WTiV2Si4 in Pmm2 was studied in RPBE (remark: doubtful: it includes the strain energy of another functional's geometry), where its ΔEf equals -0.27 eV/atom.
hexagonal AlGaIn2O6 in P-6m2, no. 187 was studied in PBEsol, where its calculated VBM–CBM gap equals 1.79 eV.